Relaxed structures from a DFT study of an ordered monolayer of the carboxylic acid C12H22O2 (R-COOH → RCOO* + ½ H2, R = undec-10-enyl) on bare Ta(110)

They can include metastable forms, forms that only their symmetry keeps from distorting, and reference structures, such as a clean host or a free molecule. Many lattices were held, and may come from another functional. Learned potentials proposed many of the starting structures, and made any amorphous part.

A slab (24 C, 42 H, 4 O and 28 Ta atoms), relaxed in rev-vdW-DF2 with the first 14 atoms held:
98
Lattice="8.5572 8.0679 0 -3.8032 2.6893 0 0 0 42" pbc="T T F"
Ta -1.902 1.345 1
Ta 0.951 1.345 1
Ta 0 4.034 1
Ta 2.852 4.034 1
Ta 1.902 6.723 1
Ta 4.754 6.723 1
Ta 3.803 9.412 1
Ta 0 0 3.329
Ta -0.951 2.689 3.329
Ta 1.902 2.689 3.329
Ta 0.951 5.379 3.329
Ta 3.803 5.379 3.329
Ta 2.852 8.068 3.329
Ta 5.705 8.068 3.329
Ta 0.971 1.339 5.601
Ta -1.914 1.353 5.597
Ta 1.899 6.719 5.632
Ta 0.027 4.034 5.668
Ta 2.871 4.029 5.686
Ta 4.74 6.734 5.691
Ta 3.777 9.421 5.66
Ta 0.042 0.053 7.832
Ta -0.931 2.659 7.922
Ta 5.721 8.186 7.925
Ta 1.938 2.591 7.965
Ta 0.992 5.394 7.98
Ta 3.849 5.451 8.009
Ta 2.784 8.061 7.962
O 0.666 3.644 9.275
O 4.228 7.223 9.34
O 6.475 6.85 9.491
O -0.558 5.481 9.622
C -0.659 4.088 9.726
C 5.223 6.247 9.761
H -2.934 2.826 10.592
H 3.267 4.733 10.735
H -0.362 2.557 11.104
C -0.934 3.499 11.098
C 5.074 5.855 11.205
H 2.045 7.782 11.394
C -2.372 3.155 11.494
C 3.694 5.31 11.58
H 2.999 6.146 11.767
H 5.334 6.734 11.83
H 0.909 1.351 11.892
H -0.464 4.157 11.855
H 4.242 9.225 12.125
H 6.718 9.23 12.092
H 1.885 3.395 12.387
C -2.376 2.029 12.528
H 0.603 6.224 12.555
C 3.753 4.394 12.801
C 4.801 9.635 12.99
C 2.389 3.874 13.25
H -1.783 2.344 13.411
H 8.019 7.811 13.354
H 1.748 4.726 13.542
H 4.244 4.922 13.642
H 3.072 7.491 13.725
H 5.552 7.761 13.767
H 0.561 1.943 14.055
H -0.713 4.706 14.104
C 4.901 8.59 14.104
C 2.477 2.885 14.413
C 3.562 8.017 14.567
H 2.884 8.847 14.842
C 1.117 2.387 14.903
H 5.421 9.042 14.972
H 0.513 3.25 15.24
H 3.022 3.354 15.256
H 1.921 5.872 15.418
H 4.388 6.241 15.486
H 7.83 8.554 15.637
H -2.003 3.181 15.683
C 3.699 7.064 15.756
C 1.209 1.36 16.032
C 2.371 6.475 16.229
H 1.657 7.294 16.433
C -0.162 0.876 16.507
H 4.179 7.599 16.598
H -0.744 1.734 16.892
H 1.769 1.792 16.884
H 6.54 6.9 17.048
H 0.793 4.258 17.173
H 5.304 9.724 17.235
H 3.262 4.829 17.323
C 2.505 5.618 17.497
C 4.651 10.546 17.59
C 1.208 4.978 17.892
C 7.097 7.303 17.906
H 2.883 6.245 18.326
H -3.435 2.874 18.507
C 0.524 5.24 19.008
C 6.52 7.281 19.11
H -0.431 4.757 19.226
H 5.517 6.872 19.256
H 0.895 5.955 19.749
H 7.029 7.675 19.995

A slab (24 C, 42 H, 4 O and 28 Ta atoms), relaxed in rev-vdW-DF2 with the first 14 atoms held:
98
Lattice="-9.5081 2.6893 0 -0.9508 -5.3786 0 0 0 42" pbc="T T F"
Ta -2.852 -4.034 1
Ta -9.508 -1.345 1
Ta -6.656 -1.345 1
Ta -3.803 -1.345 1
Ta -0.951 -1.345 1
Ta -7.606 1.345 1
Ta -4.754 1.345 1
Ta -7.606 -2.689 3.329
Ta -4.754 -2.689 3.329
Ta -1.902 -2.689 3.329
Ta -8.557 0 3.329
Ta -5.705 0 3.329
Ta -2.852 0 3.329
Ta 0 0 3.329
Ta -9.516 -1.336 5.64
Ta -3.816 -1.344 5.625
Ta -7.613 1.355 5.628
Ta -5.698 -4.026 5.674
Ta -2.862 -4.044 5.668
Ta -0.964 -1.354 5.658
Ta -6.654 -1.346 5.671
Ta -5.716 -0.023 7.947
Ta -2.901 -0.046 7.938
Ta -0.015 -0.015 7.935
Ta -8.564 0.053 7.853
Ta -1.904 -2.789 7.961
Ta -7.681 -2.702 7.958
Ta -4.773 -2.618 8.012
O -3.41 -3.707 9.344
O -7.367 -0.931 9.281
O -1.387 -0.334 9.528
O -6.157 -2.83 9.634
C -2.139 -4.324 9.735
C -6.053 -1.431 9.723
H -9.264 -2.172 10.757
H -3.602 -1.324 10.86
H -5.612 0.265 10.937
C -1.701 -3.991 11.141
C -5.693 -0.834 11.065
H -1.439 -2.918 11.183
C -10.012 -2.156 11.575
C -4.391 -1.386 11.636
H -9.387 2.174 11.705
H -2.557 -4.146 11.83
H -6.535 -1.006 11.764
H -4.517 -2.462 11.859
H -7.494 -2.727 12.499
H -3.731 0.421 12.63
H -1.868 -1.277 12.677
H -8.954 -0.624 12.665
C -9.343 -1.646 12.85
C -3.918 -0.642 12.885
C -8.199 -2.54 13.334
C -2.652 -1.273 13.459
H -7.646 1.844 13.614
H -2.855 -2.34 13.682
H -10.094 -1.542 13.658
H -4.716 -0.636 13.652
H -5.524 -2.865 14.176
H -7.105 -0.914 14.248
H -9.627 1.256 14.428
C -7.45 -1.933 14.521
H -1.823 0.446 14.489
C -2.092 -0.606 14.712
C -6.253 -2.751 15.003
C -0.868 -1.353 15.24
H -6.583 -3.779 15.254
H -8.156 -1.789 15.362
H -1.16 -2.396 15.475
H -2.871 -0.559 15.497
H -3.58 -2.94 15.916
H -5.259 -1.09 15.974
H -7.77 1.095 16.107
H -10.361 -2.38 16.237
C -5.567 -2.127 16.218
C -0.211 -0.729 16.469
C -4.352 -2.912 16.708
H -4.636 -3.967 16.888
C -8.502 1.16 16.935
H -6.298 -2.032 17.044
H -8.806 0.117 17.151
H -0.945 -0.649 17.292
H -5.799 0.941 17.741
H -1.677 -3.09 17.774
H -3.47 -1.283 17.83
H -8.512 -2.576 17.982
C -3.747 -2.343 18
C -7.811 1.74 18.178
C -2.546 -3.119 18.445
C -6.565 0.984 18.528
H -4.514 -2.351 18.794
H -8.508 1.73 19.034
C -2.486 -3.865 19.551
C -6.342 0.346 19.679
H -1.595 -4.441 19.809
H -5.418 -0.208 19.857
H -3.33 -3.921 20.244
H -7.075 0.359 20.489

A slab (24 C, 42 H, 4 O and 28 Ta atoms), relaxed in rev-vdW-DF2 with the first 14 atoms held:
98
Lattice="-9.5081 2.6893 0 -0.9508 -5.3786 0 0 0 42" pbc="T T F"
Ta -2.852 -4.034 1
Ta -9.508 -1.345 1
Ta -6.656 -1.345 1
Ta -3.803 -1.345 1
Ta -0.951 -1.345 1
Ta -7.606 1.345 1
Ta -4.754 1.345 1
Ta -7.606 -2.689 3.329
Ta -4.754 -2.689 3.329
Ta -1.902 -2.689 3.329
Ta -8.557 0 3.329
Ta -5.705 0 3.329
Ta -2.852 0 3.329
Ta 0 0 3.329
Ta -9.521 -1.354 5.602
Ta -3.796 -1.37 5.614
Ta -6.649 -1.316 5.601
Ta -2.856 -4.047 5.68
Ta -0.951 -1.344 5.69
Ta -4.75 1.335 5.696
Ta -7.616 1.357 5.669
Ta -7.517 -2.601 7.916
Ta -8.663 -0.06 7.897
Ta -2.935 -0.088 7.939
Ta -1.975 -2.784 7.992
Ta -10.321 -2.674 8.021
Ta -4.694 -2.62 7.962
Ta -5.857 -0.05 7.989
O -2.379 -4.567 9.323
O -4.6 -4.072 9.481
O -6.559 1.298 9.476
O -8.9 1.233 9.564
C -3.32 -3.514 9.762
C -7.747 2.012 9.78
H -7.216 -1.248 10.653
H -1.105 -2.526 11.131
C -3.187 -3.176 11.225
C -8.668 -2.758 11.168
H -2.285 -1.216 11.23
H -9.562 -2.114 11.269
H -6.534 -2.656 11.466
H -4.153 -2.729 11.523
C -7.4 -1.968 11.475
C -2.055 -2.229 11.615
H -3.099 -4.135 11.777
H -7.833 1.79 11.896
H -5.932 0.226 12.212
C -7.45 -1.206 12.797
H -8.304 -0.498 12.781
H -0.199 -0.822 12.979
C -1.865 -2.193 13.136
H -5.311 -1.153 13.127
C -6.156 -0.437 13.072
H -1.359 -3.123 13.456
H -1.704 -0.073 13.518
H -2.856 -2.206 13.633
H -7.649 -1.904 13.634
C -1.077 -0.98 13.63
H -5.621 -3.569 13.801
H -7.042 1.108 14.3
C -6.204 0.386 14.359
H -4.066 0.421 14.714
C -4.908 1.141 14.653
H -9.608 -2.196 14.89
C -0.608 -1.097 15.08
H -6.441 -0.279 15.213
H -9.403 0.749 15.164
H -4.405 -1.962 15.443
H -1.642 -4.372 15.581
C -10.407 -2.505 15.594
H -1.462 -1.359 15.733
C -5.926 -3.423 15.944
H -6.764 -2.701 15.878
H -3.786 -3.375 16.309
C -4.637 -2.667 16.264
H -8.462 -0.946 16.839
H -5.225 1.285 16.79
C -9.819 -2.632 16.999
H -8.083 1.966 17.004
H -3.212 -0.334 17.193
C -9.244 -1.318 17.529
H -5.593 -1.209 17.535
H -10.038 -0.546 17.536
C -4.727 -1.899 17.591
H -0.145 -0.301 17.69
C -3.49 -1.117 17.913
H -4.942 -2.609 18.411
H -7.822 -2.177 18.939
C -8.649 -1.444 18.94
C -2.719 -1.313 18.986
H -1.827 -0.712 19.174
C -8.176 -0.132 19.491
H -8.925 0.671 19.505
H -9.432 -1.855 19.609
H -2.962 -2.082 19.727
C -6.945 0.125 19.943
H -6.164 -0.641 19.952
H -6.677 1.108 20.336
